| formula | symmetry | case | functional | remark | result |
|---|---|---|---|---|---|
| AlH2(N(CH3)2) adsorbed on Al-terminated γ-TiAl(110) | - | - | optB88-vdW//rev-vdW-DF2 | the same calculation in rev-vdW-DF2 missed its lab check | adsorption energy (negative if bound) -2.25 eV; formation energy (against Al(s), CH4(g), NH3(g) and H2(g)) -0.10 eV |
| theta-alumina | - | O vacancy defect adjacent to an Al vacancy defect, charge 0, spin 1/2, on the Al site with 4 O at a mean 1.77 Å and the O site with 3 Al at a mean 1.83 Å, about Cs symmetry, nucleus: Al with 4 O at 1.75 to 1.80 Å, 4.32 Å from the atom with the most spin, mean of 2 alike | DFT-HSE06 | the isotropic part lacks core polarization | principal ²⁷Al hyperfine value (smallest in size) 0.24 MHz; principal ²⁷Al hyperfine value (middle in size) 0.30 MHz; principal ²⁷Al hyperfine value (largest in size) 1.25 MHz |
| bare Rh(111) | - | O atom (in CO; bonded to C) of the adsorbed product of the step CoCp(CO)2 → Co(C5H5)(CO)* + CO*, coverage 1.01 per nm² | r²SCAN+rVV10 | the product may have lower forms | bond length O-C 1.19 Å; height above the adsorbate-free surface's top heavy atom 2.6 Å |
| 4H-SiC | P63mc | Ni on Si's site, 4H polytype, charge +1, spin 1/2, on the hexagonal site of Si, about Cs symmetry, nucleus: C with 3 Si at 1.89 to 1.91 Å and 1 Ni at 1.92 Å, 1.92 Å from the atom with the most spin, mean of 2 alike | PBEsol on HSE06 geometries | - | isotropic ¹³C hyperfine coupling a 5.40 MHz; axial ¹³C hyperfine coupling b (A∥ = a + 2b) 6.25 MHz; net spin on the atom (in its Voronoi cell) 0.052 electrons |
| aqueous cleavage of the Si-N bond of Si(NH2)3-NHSiH3 (a cluster model of silicon nitride) by NH2OH (by its O) | - | 3 additional explicit water molecules, 1 M etchant, associative mechanism | ωB97M-V/C-PCM//B3LYP-D4 | this method missed its lab check; ωB97M-V's Si-N barriers are far below those from measured etch rates | Gibbs energy barrier at 25 °C (largest rise from the reactants or any minimum reached first) 88.1 kJ/mol; log10 of the Eyring rate per bond in s⁻¹ (25 °C, 1 mol/L of etchant) -2.6 |
| clean C54 TiSi2(001) surface | - | O atom (bonded to 2 H, and to Ti of the surface) of intact adsorbed H2O, 0.64 nm⁻² coverage | r²SCAN ΔSCF on r²SCAN+rVV10 geometries | its lab check passed, but had no case like this; the thin slab distorts; the surface is metastable, as it has a lower form | core-level O 1s binding energy (from the Fermi level, calibrated to one measured line) 534.35 eV |
| indium gallium oxide (amorphous, 3 In per 1 Ga) | - | O atom (neighbours Ga at 1.92 Å (which has 4 O), In at 2.15 Å (5 O), In at 2.22 Å (6 O), In at 2.23 Å (6 O); 2.71 Å from the defect) at an O vacancy holding one H (charge +1; as H on metal; the missing O was bonded to 2 In and 2 Ga; nearest metals Ga at 2.0 Å, In at 2.1 Å, Ga at 2.3 Å, In at 2.7 Å and Ga at 3.3 Å) | r²SCAN ΔSCF | not checked against measurements; a learned potential made the glass; without the cell's charged background, about 0.2 eV higher per unit of positive charge | core-level O 1s binding-energy shift (relative to its element's mean in the defect-free film) 0.42 eV |
| Si2H6/θ-TaN(0001), bare Ta termination | - | molecular adsorbate, areal density 1.12 nm⁻² | r²SCAN+rVV10 | this method missed its lab check; partly dissociated, with a bond stretched by over 18%; the surface is metastable, as it has a lower form; at best metastable, as a reacted form is lower in r2SCAN+rVV10 | adsorption energy (negative if bound) -5.91 eV |
| the gas-phase ion-pair formation e⁻ + ZrMe(OMe) → Zr(OMe)⁺ + CH3⁻ + e⁻ | - | - | CCSD(T)//ωB97X-D3(BJ) | not checked against measurements; a ground state's spin is unsure | thermochemical threshold energy at 0 K 8.69 eV |
| amorphous InGaZnO4 | - | In atom (bonded to 6 O; 3.17 Å from the defect) at interstitial H (charge -1; as H on metal; nearest metals Zn at 1.8 Å, In at 2.0 Å, Ga at 2.8 Å, Ga at 3.1 Å and In at 3.2 Å) | DFT-r2SCAN | such values missed their lab check, which had only other elements; a learned potential made the glass; usually not the lowest form at this charge | quadrupole coupling C_Q of ¹¹⁵In -260 MHz; field-gradient asymmetry η 0.83 |
| scandium-doped wurtzite AlN (41.7% of cation sites) | - | fully relaxed, single Al28Sc20N48 SQS, single domain | DFT-r2SCAN | - | elastic constant C11 297 GPa; elastic constant C12 148 GPa; elastic constant C13 136 GPa; elastic constant C33 176 GPa; elastic constant C44 101 GPa |
| α-cristobalite SiO2(101) with 4.9 single Si-OH groups per nm² | - | reaction O-SiMe3* + Hf(NEtMe)4 → O-Hf(NEtMe)3* + SiMe3(NEtMe) (inhibitor's displacement; following O-H* + SiMe3(NMe2) → O-SiMe3* + HNMe2; the grafted Si is bonded to one O of the surface), periodic surface cell, 1.63 nm² | RPBE//r²SCAN+rVV10 | not checked against measurements; a higher saddle may lie on the way; other bonds change too | reverse barrier (from the adsorbed products) 2.48 eV |
| bare rutile TiO2(110) | - | reaction Hf(NMe2)4 → Hf(NMe2)3* + NMe2* (dissociative adsorption), periodic surface cell, 1.15 nm² | r²SCAN+rVV10 | not checked against measurements; charge probably enters the slab's conduction band, so it's sensitive to the k-mesh and method; sensitive to the slab's thickness | adsorption energy before reaction (negative if bound) -2.67 eV |
| the reaction RuCp2* + O* → Ru(Cp)* + cyclo[CH(O)CHCHCHCH]* on Ru(0001) | - | - | rev-vdW-DF2 | this method missed its lab check; the path may rise further; only an estimate, as no saddle converged | activation barrier from the separately adsorbed reactants 1.29 eV |
| indium zinc oxide (amorphous, 1 In per 2 Zn) | - | Zn atom (bonded to 4 O; 3.46 Å from the defect) at an O vacancy holding one H (charge +1; as H on metal; the missing O was bonded to 2 In and 2 Zn; nearest metals Zn at 1.9 Å, In at 2.1 Å, In at 2.3 Å, Zn at 2.9 Å and Zn at 3.5 Å) | DFT-r2SCAN | not checked against measurements; a learned potential made the glass; without the cell's charged background, about 0.2 eV higher per unit of positive charge; with the core hole its sign may differ | initial-state Zn 1s binding-energy shift (relative to its element's mean in the defect-free film) 0.22 eV; initial-state Zn 1s binding-energy shift (relative to the same atom without the defect) 0.07 eV |
| pristine Pt(111) | - | MoO2Br2 adsorbed, simulation cell cross-section 1.07 nm² | rev-vdW-DF2//r²SCAN+rVV10 | this method missed its lab check on desorption; its electronic state is in doubt; the adsorbed molecule has a nearly broken bond | molecular adsorption energy (negative if bound) -1.58 eV |